SrHf(PO₄)₂ [P-3, no. 147] by r²SCAN => closest P–O contact distance 1.50 Å, closest Hf–O contact distance 2.05 Å, closest Sr–O contact distance 2.77 Å